| Compound | Symmetry | Functional | Result |
|---|---|---|---|
| LaV3O9 | C2221, #20 | r2SCAN meta-GGA | n-type DOS effective mass 5.8 mₑ; Nc at 300 K 3.5e+20 cm^-3; gap to the next-higher conduction band 0.00 eV; hole effective mass mh* 3.4 mₑ; hole density-of-states effective mass 5.7 mₑ; NV (300 K) 3.4e+20 cm^-3 |
| BaCo2Al9 | P6/mmm, #191 | r2SCAN meta-GGA | volume 17.7 Å³ per atom |
| Zr4Co2Al5 | P2/m, #10 | r2SCAN meta-GGA | Zr 4d orbital occupancy per atom 3.2; centre of gravity of the occupied Zr 4d states with respect to the Fermi energy -2.11 eV; Co 3d orbital occupancy per atom 7.8; centre of gravity of the occupied Co 3d states with respect to the Fermi energy -2.14 eV; Al 3p orbital occupancy per atom 2.2; centre of gravity of the occupied Al 3p states with respect to the Fermi energy -2.68 eV |
| WPd12Al3 | P4/mmm, #123 | r2SCAN meta-GGA | interband ε2 at 0.5 eV 52; interband ε2 at 0.75 eV 49; interband ε2 at 1 eV 44; interband ε2 at 1.25 eV 46; interband ε2 at 1.5 eV 41; interband ε2 at 2 eV 32 |